Crystal	Symmetry	System	Method	Result
AgGaGeSe4	I-4	-1.2% uniaxial strain along [100]	GGA-PBEsol	minimum optical phonon frequency ω_min at the Γ point (imaginary modes negative) 50.97 cm⁻¹
Ba2WO4	I4/mmm	-	MN15-L	theoretical energy band gap 0.00 eV
CoRuAg	I4mm	-	DFT-LDA	net spin moment 0.00 μB/atom
LaH2I	R-3m	-	r2SCAN+D3(BJ)	minimum optical phonon frequency ω_min at the Γ point (imaginary modes negative) 36.08 cm⁻¹